Computed values

| Formula | Symmetry | Functional | Volume [Å³/atom] |
|---|---|---|---|
| Hf2ZrTiO8 | P-42m | SevenNet-l3i5 (machine-learned potential) | 11.0 |